With rev-vdW-DF2, we obtain for decomposition of adsorbed CH2C(O)CHC(C)O to adsorbed CH2C(CH)O and adsorbed CCO on the Ru(10-11) surface (remark: not checked against measurements) a reaction energy (each species adsorbed separately) of 0.07 eV.